Simulation summary

Calculations on the ordered TiGe₀.₂₅Si₀.₇₅ (012) surface (P2₁/m) with DFT (r2SCAN) yield an E_vac − EF of 4.1 eV.
With r2SCAN+rVV10, we obtain for the δ′-NTi₂ (100) surface an E_vac − EF of 3.4 eV.
With DFT (r2SCAN), we obtain for the Cu₂Y₃ (101) surface (Cmmm) an E_vac − EF of 3.3 eV.
With DFT (r2SCAN), we obtain for the (10-10) surface of TiCrAs2 (P-3m1) an E_vac − EF of 5.0 eV.
With DFT (r2SCAN), we obtain for the Fe₂Re₃Si₃ (112̄0) surface (P6₃/mcm) an E_vac − EF of 4.8 eV.
With DFT (r2SCAN), we obtain for the HfSn (210) surface (P2₁3) an E_vac − EF of 4.2 eV.
Calculations on the Ba₃LaS₄ (111) surface (P2/c) with r2SCAN+rVV10 yield an E_vac − EF of 1.7 eV.
With DFT (r2SCAN), we obtain for the Al₁₈Mn₈Ni₉W (101̄) surface (C2/m) an E_vac − EF of 4.6 eV.